{"compound": "cubic magnesium oxide (MgO)", "space_group": "Fm3̄m", "system": "interstitial H, charge +1", "method": "GGA-PBEsol", "distance between H and its nearest O neighbour [Å]": 1.00, "spring constant for stretching between hydrogen and the closest oxygen atom [eV/Å²]": 37.0, "H–Mg distance to the 3 nearest Mg neighbors [Å]": 1.93, "k_stretch(H–Mg) for the 3 nearest Mg atoms [eV/Å²]": 3.9, "hydrogen–oxygen separation for the 2nd through 4th closest neighboring oxygen atoms [Å]": 2.16, "k_stretch(H–O) for the 2nd–4th closest O atoms to H [eV/Å²]": -1.0}